Compound  Symmetry  Functional  Remark  Formation energy from the elements [eV per atom]
HgGaS2 (mercury gallium sulfide)  No. 140  PBEsol+D3  doubtful: it includes the strain energy of another functional's geometry  -0.47
YAgS2 (yttrium silver sulfide)  No. 164  r²SCAN  -  -1.55
Na2CaMgAs2  P-4m2  PET-OMat-S (machine-learned potential)  -  -0.68
RuPtGa2 intermetallic  No. 123  PET-MAD-S 1.6 (machine-learned potential)  -  -0.55
Na2Cu2ZrTe4 (sodium copper zirconium telluride)  No. 12  r²SCAN+D3(BJ)-ATM  -  -0.78
Cs3AuO (cesium gold oxide)  No. 194  r²SCAN  -  -0.86
Al4Ga2SbAs5  No. 146  LDA  -  -0.35
Ir2CdAl intermetallic  No. 123  r²SCAN  -  -0.44